DFT (r2SCAN) predicts that cubic NiPSe (P2₁3) has a Ni 3d projected DOS at the Fermi level (states/eV per Ni atom) of 0.78, a P 3p projected DOS at the Fermi level (states/eV per P atom) of 0.28 and a Se 4p projected DOS at the Fermi level (states/eV per Se atom) of 0.37.
DFT (r2SCAN) gives monoclinic NiPd₆Pt₂ (C2/m) a nearest-neighbour bond length d(Ni–Pd) of 2.67 angstrom and a nearest-neighbour bond length d(Pd–Pt) of 2.68 angstrom.